Simulation summary

We ran r2SCAN molecular dynamics on a primary O recoil in InGaZnO$_{4}$ (layered, Ga/Zn-ordered structure, axes b < a < c, bonded to 1 Ga and 3 In, 182-atom cell at 0 K, kicked along [-1 0.76 0.51], 20° from pointing at a bonded neighbour, on a line that passes 0.8 Å from the In atom 2.1 Å ahead) and found that its maximum PKA displacement at a recoil energy of 11.9 eV is 0.99 Å, its maximum PKA displacement at a recoil energy of 17.2 eV is 2.00 Å, its maximum PKA displacement at a recoil energy of 20.6 eV is 2.64 Å, its maximum PKA displacement at a recoil energy of 24.8 eV is 3.49 Å and its maximum PKA displacement at a recoil energy of 27.1 eV is 3.65 Å.